| Crystal | Case | Theory | Remark | Result |
|---|---|---|---|---|
| gas-phase reaction MoO → Mo + O | - | PBE0-D3(BJ) | not checked against measurements | bond dissociation enthalpy (BDE) at 298 K 487.0 kJ mol⁻¹; entropy change of the reaction at 298 K and 1 bar 101 J/(mol K) |
| gas-phase reaction BH2(OH) → BH(OH) + H | - | CCSD(T)//PBE0-D3(BJ) | not checked against measurements | bond dissociation enthalpy (BDE) at 298 K 434.9 kJ mol⁻¹ |
| the gas-phase reaction InMeCl2 → InCl2 + Me | - | ωB97M(2)//PBE0-D3(BJ) | not checked against measurements | bond dissociation enthalpy (BDE) at 298 K 268.3 kJ mol⁻¹ |
| gas-phase reaction GeF2Cl2 → GeF2Cl + Cl | - | r²SCAN-D4//PBE0-D3(BJ) | - | bond dissociation enthalpy (BDE) at 298 K 376.6 kJ mol⁻¹ |
| the gas-phase reaction SiFCl3 → SiFCl2 + Cl | - | PBE0-D3(BJ) | - | bond dissociation enthalpy (BDE) at 298 K 456.5 kJ mol⁻¹; entropy change of the reaction at 298 K and 1 bar 151 J/(mol K) |
| gas-phase reaction Zr(OMe)4(NHMe2) → Zr(OMe)4 + HNMe2 | - | PBE0-D3(BJ) | not checked against measurements | bond dissociation enthalpy (BDE) at 298 K 63.9 kJ mol⁻¹; entropy change of the reaction at 298 K and 1 bar 146 J/(mol K) |
| gas-phase reaction Sb(NHMe)3 → Sb(NHMe)2 + NHMe | - | CCSD(T)//PBE0-D3(BJ) | not checked against measurements | bond dissociation enthalpy (BDE) at 298 K 260.7 kJ mol⁻¹ |
| the gas-phase reaction MoCl4(PMe3)2 → MoCl3(PMe3)2 + Cl | - | PBE0-D3(BJ) | - | bond dissociation enthalpy (BDE) at 298 K 312.1 kJ mol⁻¹; entropy change of the reaction at 298 K and 1 bar 135 J/(mol K) |
| gas-phase reaction BEt2 → BEt + Et | - | r²SCAN-D4//PBE0-D3(BJ) | not checked against measurements | bond dissociation enthalpy (BDE) at 298 K 321.5 kJ mol⁻¹ |
| gas-phase reaction Zn(dmap)2 → Zn(dmap) + dmap | dmap: 1-dimethylamino-2-propoxo | CCSD(T)//PBE0-D3(BJ) | not checked against measurements | bond dissociation enthalpy (BDE) at 298 K 448.6 kJ mol⁻¹ |
| gas-phase reaction Sb(CF3)Cl2 → SbCl2 + CF3 | - | CCSD(T)//PBE0-D3(BJ) | - | bond dissociation enthalpy (BDE) at 298 K 220.2 kJ mol⁻¹ |
| gas-phase reaction Cr(Me-amd)3 → Cr(Me-amd)2 + Me-amd | Me-amd: N,N'-dimethylacetamidinato | r²SCAN-D4//PBE0-D3(BJ) | not checked against measurements | bond dissociation enthalpy (BDE) at 298 K 290.5 kJ mol⁻¹ |
| gas-phase reaction Si(OMe)3(Me-amd) → Si(OMe)3 + Me-amd | Me-amd: N,N'-dimethylacetamidinato | ωB97M(2)//PBE0-D3(BJ) | not checked against measurements | bond dissociation enthalpy (BDE) at 298 K 437.3 kJ mol⁻¹ |
| gas-phase reaction BBr3(thf) → BBr3 + THF | thf: tetrahydrofuran | CCSD(T)//PBE0-D3(BJ) | - | bond dissociation enthalpy (BDE) at 298 K 86.6 kJ mol⁻¹ |
| gas-phase reaction As(nPr)3 → As(nPr)2 + nPr | - | ωB97M(2)//PBE0-D3(BJ) | - | bond dissociation enthalpy (BDE) at 298 K 272.8 kJ mol⁻¹ |
| gas-phase reaction GeMe3(tBu) → GeMe3 + tBu | - | ωB97M(2)//PBE0-D3(BJ) | - | bond dissociation enthalpy (BDE) at 298 K 311.2 kJ mol⁻¹ |
| the gas-phase reaction Si(iPr)Cl3 → SiCl3 + iPr | - | ωB97M-V//PBE0-D3(BJ) | - | bond dissociation enthalpy (BDE) at 298 K 372.5 kJ mol⁻¹; reaction Gibbs energy, Δ_rG, at T = 298 K and p = 1 bar 314 kJ mol⁻¹; reaction Gibbs energy, Δ_rG, at T = 500 K and p = 1 bar 274 kJ mol⁻¹; reaction Gibbs energy, Δ_rG, at T = 700 K and p = 1 bar 234 kJ mol⁻¹ |
| gas-phase reaction GeH2(NCMe) → GeH2 + MeCN | NCMe: acetonitrile | CCSD(T)//PBE0-D3(BJ) | not checked against measurements | bond dissociation enthalpy (BDE) at 298 K 60.4 kJ mol⁻¹ |
| gas-phase reaction InF(OH)2 → InF(OH) + OH | - | ωB97M-V//PBE0-D3(BJ) | not checked against measurements | bond dissociation enthalpy (BDE) at 298 K 341.6 kJ mol⁻¹; reaction Gibbs energy, Δ_rG, at T = 298 K and p = 1 bar 295 kJ mol⁻¹; reaction Gibbs energy, Δ_rG, at T = 500 K and p = 1 bar 263 kJ mol⁻¹; reaction Gibbs energy, Δ_rG, at T = 700 K and p = 1 bar 231 kJ mol⁻¹ |
| the gas-phase reaction TaF5(OMe2) → TaF5 + Me2O | - | PBE0-D3(BJ) | not checked against measurements | bond dissociation enthalpy (BDE) at 298 K 94.6 kJ mol⁻¹; entropy change of the reaction at 298 K and 1 bar 151 J/(mol K) |
| the gas-phase reaction Sn(NMe2)(OH)3 → Sn(NMe2)(OH)2 + OH | - | ωB97M(2)//PBE0-D3(BJ) | not checked against measurements | bond dissociation enthalpy (BDE) at 298 K 366.2 kJ mol⁻¹ |
| gas-phase reaction NbI2 → NbI + I | - | r²SCAN-D4//PBE0-D3(BJ) | not checked against measurements | bond dissociation enthalpy (BDE) at 298 K 336.8 kJ mol⁻¹ |
| gas-phase reaction Ge(nPr)Cl3 → GeCl3 + nPr | - | ωB97M-V//PBE0-D3(BJ) | - | bond dissociation enthalpy (BDE) at 298 K 318.9 kJ mol⁻¹; reaction Gibbs energy, Δ_rG, at T = 298 K and p = 1 bar 261 kJ mol⁻¹; reaction Gibbs energy, Δ_rG, at T = 500 K and p = 1 bar 220 kJ mol⁻¹; reaction Gibbs energy, Δ_rG, at T = 700 K and p = 1 bar 179 kJ mol⁻¹ |
| gas-phase reaction SnI4 → SnI3 + I | - | PBE0-D3(BJ) | - | bond dissociation enthalpy (BDE) at 298 K 215.6 kJ mol⁻¹; entropy change of the reaction at 298 K and 1 bar 153 J/(mol K) |
| gas-phase reaction GeH3(vinyl) → GeH3 + vinyl | - | PBE0-D3(BJ) | not checked against measurements | bond dissociation enthalpy (BDE) at 298 K 347.0 kJ mol⁻¹; entropy change of the reaction at 298 K and 1 bar 164 J/(mol K) |
| gas-phase reaction Ta(CF3)F4 → Ta(CF3)F3 + F | - | PBE0-D3(BJ) | - | bond dissociation enthalpy (BDE) at 298 K 557.9 kJ mol⁻¹; entropy change of the reaction at 298 K and 1 bar 150 J/(mol K) |
| gas-phase reaction ZnH(OEt) → Zn(OEt) + H | - | PBE0-D3(BJ) | - | bond dissociation enthalpy (BDE) at 298 K 324.4 kJ mol⁻¹; entropy change of the reaction at 298 K and 1 bar 113 J/(mol K) |
| gas-phase reaction MgCp(SH) → MgCp + SH | - | CCSD(T)//PBE0-D3(BJ) | not checked against measurements | bond dissociation enthalpy (BDE) at 298 K 353.3 kJ mol⁻¹ |
| the gas-phase reaction InH3(PMe3) → InH3 + PMe3 | - | PBE0-D3(BJ) | this method missed its lab check | bond dissociation enthalpy (BDE) at 298 K 90.9 kJ mol⁻¹; entropy change of the reaction at 298 K and 1 bar 131 J/(mol K) |
| gas-phase reaction ZnH(NEt2) → ZnH + NEt2 | - | r²SCAN-D4//PBE0-D3(BJ) | not checked against measurements | bond dissociation enthalpy (BDE) at 298 K 281.6 kJ mol⁻¹ |
| gas-phase reaction GeMe3(OSiMe3) → GeMe3 + OSiMe3 | - | ωB97M(2)//PBE0-D3(BJ) | not checked against measurements | bond dissociation enthalpy (BDE) at 298 K 473.3 kJ mol⁻¹ |
| gas-phase reaction MnBr(CO)5 → MnBr(CO)4 + CO | - | ωB97M-V//PBE0-D3(BJ) | this method missed its lab check | bond dissociation enthalpy (BDE) at 298 K 112.3 kJ mol⁻¹; reaction Gibbs energy, Δ_rG, at T = 298 K and p = 1 bar 63 kJ mol⁻¹; reaction Gibbs energy, Δ_rG, at T = 500 K and p = 1 bar 28 kJ mol⁻¹; reaction Gibbs energy, Δ_rG, at T = 700 K and p = 1 bar -6 kJ mol⁻¹ |